adsorbate-free Ge(001)-(2×1), reaction SiH3Cl(g) → SiH2Cl* + H* (dissociative adsorption; SiH2Cl goes to the Sn atom and H to the Ge atom) at neighbouring atoms of two dimers in one row (bare Ge and bare Sn), 2.56 nm² surface cell | r2SCAN+rVV10 (remark: this method missed its lab check on barriers) | ΔE‡ (from the adsorbed state) 0.63 eV | saddle-point energy relative to the separated reactants 0.24 eV | reverse reaction barrier 1.20 eV | overall activation energy, largest rise from any state to a later one 0.63 eV
α-cristobalite SiO2(101) with 4.9 single silanols per nm², reaction O-H* + Co(iPr-amd)2 → O-Co(iPr-amd)* + HiPr-amd (first ligand exchange; iPr-amd = N,N'-diisopropylacetamidinato), 1.63 nm² cell | ωB97M-V//r2SCAN+rVV10 (remark: r2SCAN+rVV10 missed its lab check on barriers; a spin crossing wasn't calculated; its electronic state is in doubt) | ΔE‡ (from the adsorbed state) -0.06 eV
H-covered 4H-SiC(11-20), reaction AlCH3(g) + H* → AlH(CH3)* (insertion in a surface bond) at a surface Si atom, 1.07 nm² cell | HSE06-D3(BJ)//r2SCAN+rVV10 with a CCSD(T) cluster correction (remark: not checked against measurements) | intrinsic activation energy (adsorbed state to transition state) 1.25 eV | relative energy of the TS (separated reactants = 0) 0.72 eV | reverse barrier height 1.90 eV | overall activation energy (maximum energy increase from any state to any later state) 1.25 eV
hydroxylated monoclinic HfO2(-111), with 2.3 terminal OH and 2.3 bridging OH per nm², reaction O-H* + AlHMe2 → O-AlMe2* + H2 (first ligand exchange), 1.31 nm² cell | rev-vdW-DF2//r2SCAN+rVV10 (remark: r2SCAN+rVV10 missed its lab check on barriers) | intrinsic activation energy (adsorbed state to transition state) 0.77 eV | relative energy of the TS (separated reactants = 0) -1.54 eV | reverse activation energy relative to the adsorbed products 1.41 eV
dimerized Ge(100)-(2×1) with one OH at the same end of every dimer in the row and one H at the opposite end, etch step (*Ge)2(*GeH)Ge(OH) + HF(g) + H2O(g) → (*Ge)2GeF(OH) + *GeH2 + H2O(g) (HF breaking the Ge-Ge dimer bond, with H2O as the proton's relay), at the Ge whose 2.51 Å bond ruptures, initially bound to O at 1.80 Å and to Ge at 2.44, 2.45 and 2.51 Å, lateral cell area 1.28 nm² | rev-vdW-DF2//r2SCAN+rVV10 (remark: r2SCAN+rVV10 missed its lab check on barriers; a higher saddle may lie on the way) | barrier height ΔE‡ above the adsorbed pre-reaction complex 1.95 eV | relative TS energy (separated reactants = 0) 0.41 eV | reverse activation energy relative to the adsorbed products 1.44 eV
hydroxylated α-Al2O3(0001), with 15.3 bridging OH per nm², reaction O-H* + SiH3Cl → O-SiH3* + HCl (first ligand exchange), 1.37 nm² cell | r2SCAN+rVV10 (remark: this method missed its lab check on barriers) | intrinsic activation energy (adsorbed state to transition state) 0.70 eV | relative energy of the TS (separated reactants = 0) 0.25 eV | overall barrier for reaction and desorption, taken as the largest uphill energy difference from any earlier to any later state 0.73 eV
Si(110), with one H on each top Si atom, etch step (*Si)(*SiH)2Si• + BCl3(g) → (*Si)(*SiH)2SiCl + BCl2(g) (the dangling bond taking Cl from BCl3), 1.25 nm² cell | RPBE//r2SCAN+rVV10 (remark: r2SCAN+rVV10 missed its lab check on barriers; semilocal DFT tends to lower or remove radicals' barriers) | barrier height ΔE‡ above the adsorbed pre-reaction complex 1.20 eV | relative TS energy (separated reactants = 0) 1.32 eV | reverse activation energy relative to the adsorbed products 0.13 eV | overall reaction barrier, taken as the greatest climb from any state to a later one on the energy profile including desorption 1.32 eV
amorphous Si3N4 with 4.3 NH2 and 4.3 NH per nm², etch step (*N)2(*NH)Si(NH2) + HF(g) + NH3(g) → (*N)2(*NH)SiF + NH3(g) + NH3(g) (HF replacing NH2, with NH3 as the proton's relay), at the Si that starts bonded to N at 1.71, N at 1.71, N at 1.81 and N at 1.85 Å, whose 1.71 Å bond breaks, 1.16 nm² cell | rev-vdW-DF2//r2SCAN+rVV10 (remark: r2SCAN+rVV10 missed its lab check on barriers; a proton is already shared or passed in the adsorbed state; its edge-sharing tetrahedra may be unusually reactive; one patch of a glass that a learned potential made; one site of one small amorphous model; the surface is metastable, as it has a lower form) | barrier height ΔE‡ above the adsorbed pre-reaction complex 1.08 eV
bare (110)-oriented rutile SnO2 surface, etch step CF4(g) → CF3 (on 1 O) + F (on 1 Sn) (CF4 breaking its C-F bond), 1.29 nm² surface cell | r2SCAN+rVV10 (remark: not checked against measurements; sensitive to the slab's thickness) | barrier height ΔE‡ above the adsorbed pre-reaction complex 1.84 eV | relative TS energy (separated reactants = 0) 1.36 eV | activation energy of the reverse reaction 3.40 eV | overall activation energy (maximum energy increase from any state to any subsequent state) 1.84 eV
(111) surface of nickel carrying 1.2 Br per nm² on the terrace, etch step *NiBr + *Br → NiBr2(g) (the Ni is an adatom, and takes Br from the terrace), 0.83 nm² surface cell | RPBE//r2SCAN+rVV10 (remark: not checked against measurements; a higher saddle may lie on the way) | activation energy Ea 0.06 eV | reverse activation energy from the adsorbed products 0.17 eV
amorphous Si2N2O with 1.7 NH2, 3.4 OH and 3.4 NH per nm², etch step (*NH)(*O)Si(OH)2 + H2O(g) + H2O(g) → (*O)Si(OH)3 + *NH2 + H2O(g) (H2O breaking the Si-N back bond, with a second H2O as the proton's relay; once the site has reacted with 1 H2O), at the Si that starts bonded to O at 1.62, O at 1.63, O at 1.66 and N at 1.71 Å, whose 1.71 Å bond breaks, 1.18 nm² cell | HSE06-D3(BJ)//r2SCAN+rVV10 (remark: r2SCAN+rVV10 missed its lab check on barriers; a higher saddle may lie on the way; its edge-sharing tetrahedra may be unusually reactive; one patch of a glass that a learned potential made; one site of one small amorphous model; the surface is metastable, as it has a lower form) | barrier height ΔE‡ above the adsorbed pre-reaction complex 2.27 eV | relative TS energy (separated reactants = 0) 0.75 eV | reverse activation energy relative to the adsorbed products 0.50 eV | overall reaction barrier, taken as the greatest climb from any state to a later one on the energy profile including desorption 2.34 eV
otherwise clean GaAs(001)-c(4×4)α, reaction C2H5* + H* → C2H6(g) (recombinative desorption) at the two atoms of one dimer (Ga-C2H5 and As-H), dimer at the centre of its block, simulation cell of 1.28 nm² | r2SCAN+rVV10 (remark: this method missed its lab check on barriers; the surface rearranged as it relaxed) | reaction barrier 1.42 eV | reverse activation energy from the adsorbed products 1.86 eV
otherwise clean GaN(10-10), with one Al atom in the nearest like top site that isn't bonded to the site, reaction NH3(g) + CH3* → NH2* + CH4(g) (exchange with a surface group; the molecule's H atom bonds to the surface group's C atom, and the rest of the molecule stays on the surface) at a surface Ga atom, a neighbouring N bears H, 1.32 nm² cell | rev-vdW-DF2//r2SCAN+rVV10 (remark: not checked against measurements) | ΔE‡ (from the adsorbed state) 1.51 eV | saddle-point energy relative to the separated reactants -0.37 eV | reverse activation energy from the adsorbed products 0.23 eV
amorphous ZnSnO3, reaction Zn-O + H2O → Zn-OH + H-O of one molecule with one Zn-O bond, at one 2.01 Å bond picked for a low transition state, with the attacked Zn bonded to 4 O, and the leaving O to 2 Sn and 1 Zn at angles of 98° and 132° to the bond | r2SCAN+rVV10 (remark: barely checked against measurements; a learned potential made the glass; other bonds change too; probably about 0.2 eV too low, to judge by coupled cluster on molecules; the search is unsure in glasses with a metal) | activation energy Ea from the lowest-energy pre-reaction state at the bond 0.46 eV
bare anatase TiO2(001), etch step CF3I(g) → CF3 (on 1 O and 1 Ti) + I (on 1 Ti), with the surface's Ti-O parted (CF3I breaking its C-I bond), 1.28 nm² cell | ωB97M-V//r2SCAN+rVV10 (remark: not checked against measurements; the surface is metastable, as it has a lower form) | barrier height measured from the adsorbed state 2.14 eV | transition-state energy vs. reactants at infinite separation 1.36 eV | Ea,rev 3.99 eV
LiF(100) slab, ligand transfer F* + SiCl3(CH3) → Cl* + SiFCl2(CH3), which hands Cl to a top Li atom (originally bonded to 5 F), 1.18 nm² surface cell | HSE06-D3(BJ)//r2SCAN+rVV10 (remark: r2SCAN+rVV10 missed its lab check on barriers; a lower path may exist) | barrier height measured from the adsorbed state 0.92 eV | transition-state energy vs. reactants at infinite separation 0.28 eV | Ea,reverse relative to an intermediate 0.13 eV
Si0.5Ge0.5(100) with OH-terminated Si and H-terminated Ge on every dimer, on alternate sides of the row, reaction O-H* + Si2Cl6 → O-Si(SiCl3)Cl2* + HCl (first ligand exchange; SiCl3 = trichlorosilyl), 1.22 nm² surface cell | ωB97M-V//r2SCAN+rVV10 (remark: r2SCAN+rVV10 missed its lab check on barriers; one random arrangement of the alloy) | ΔE‡ (from the adsorbed state) 0.66 eV | saddle-point energy relative to the separated reactants -0.04 eV | reverse activation energy from the adsorbed products 0.98 eV | energetic span of the reaction path, desorption included (largest rise from any state to a later one) 0.66 eV
pristine α-MoO3(010), ligand transfer O* + SOBr2 → O-SOBr* + Br*, which hands Br to a top Mo atom (originally bonded to 6 O), 1.29 nm² surface cell | r2SCAN+rVV10 (remark: not checked against measurements; a higher saddle may lie on the way; a lower path may exist; the slab may be too thin) | barrier height measured from the adsorbed state 1.63 eV | transition-state energy vs. reactants at infinite separation 1.21 eV | Ea,rev 0.21 eV | overall energy barrier (largest energy rise from any state to any later state) 1.63 eV
otherwise H-covered diamond(111), reaction H(g) + F* → HF(g) (abstraction by a radical) at a surface C atom, a neighbouring C bears H, 0.88 nm² cell | HSE06-D3(BJ)//r2SCAN+rVV10 (remark: r2SCAN+rVV10 missed its lab check on barriers) | ΔE‡ (from the adsorbed state) 0.92 eV | saddle-point energy relative to the separated reactants 0.90 eV | reverse activation energy from the adsorbed products 1.81 eV | energetic span of the reaction path, desorption included (largest rise from any state to a later one) 0.92 eV
amorphous La2Si2O7, reaction Si-O + CH3OH → Si-OCH3 + H-O of one molecule with one Si-O bond, at one 1.62 Å bond picked for a low transition state, with the attacked Si bonded to 4 O, and the leaving O to 1 Si and 2 La at angles of 85° and 125° to the bond | r2SCAN+rVV10 (remark: barely checked against measurements; a learned potential made the glass; other bonds change too; probably about 0.2 eV too low, to judge by coupled cluster on molecules; the search is unsure in glasses with a metal; includes the molecule's move from another atom, where it may react more easily) | activation energy Ea from the lowest-energy pre-reaction state at the bond 1.02 eV
bare (111) surface of Cu2O, etch step HBr(g) → Br (on 1 Cu) + H (on 1 O), with the surface's Cu-Cu formed, and Cu-Cu parted (HBr splitting its H-Br bond, starting over Cu and O), 1.24 nm² surface cell | r2SCAN+rVV10 (remark: not checked against measurements; no saddle was found; the surface is metastable, as it has a lower form) | activation energy Ea referenced to the path's starting point 0.00 eV
bare InAs(110), reaction H2O → OH* + H* (dissociative adsorption), 1.57 nm² cell | r2SCAN+rVV10 (remark: this method missed its lab check on barriers) | ΔE‡ (from the adsorbed state) 1.59 eV | saddle-point energy relative to the separated reactants 0.71 eV | reverse reaction barrier 0.51 eV
clean AlN(000-1)-(2×2) surface with Al adatoms, reaction GaCl3(g) → GaCl2* + Cl* (dissociative adsorption; GaCl2 goes to the N rest atom and Cl to the Al adatom) at an adatom and the nearest rest atom (bare Al and bare N), 1.00 nm² surface cell | RPBE//r2SCAN+rVV10 (remark: r2SCAN+rVV10 missed its lab check on barriers) | ΔE‡ (from the adsorbed state) 0.24 eV | saddle-point energy relative to the separated reactants -3.66 eV
hydroxylated hexagonal La2O3(0001) (10.0 OH nm⁻²), reaction O-H* + O-La(OH)2* → (O)2La(OH)* + H2O (condensation; following O-H* + LaCp3 → O-La(C5H5)2* + CpH and then O-La(C5H5)2* + H2O → O-La(C5H5)(OH)* + CpH and then O-La(C5H5)(OH)* + H2O → O-La(OH)2* + CpH; the grafted La is bonded to one O and two OH of the surface), 1.20 nm² surface cell | HSE06-D3(BJ)//r2SCAN+rVV10 (remark: not checked against measurements) | reaction barrier 0.65 eV | reverse activation energy from the adsorbed products 0.00 eV | energetic span of the reaction path, desorption included (largest rise from any state to a later one) 1.61 eV
clean GaP(001)-(2×4), heterodimer-terminated, reaction H2O(g) → OH* + H* (dissociative adsorption; OH goes to the Ga atom and H to the P atom) at the two atoms of one dimer (bare Ga and bare P), 2.36 nm² supercell | r2SCAN+rVV10 (remark: this method missed its lab check on barriers) | intrinsic activation energy (adsorbed state to transition state) 0.71 eV | relative energy of the TS (separated reactants = 0) 0.09 eV | reverse barrier height 0.92 eV
bare Al(111), reaction Br* + H* → HBr (ligand's removal by adsorbed hydrogen; following HBr → Br* + H*), 1.10 nm² cell | r2SCAN+rVV10 (remark: not checked against measurements) | energy barrier measured from the start of the path 1.14 eV | reverse activation energy from the adsorbed products 0.11 eV | energetic span of the reaction path, desorption included (largest rise from any state to a later one) 1.25 eV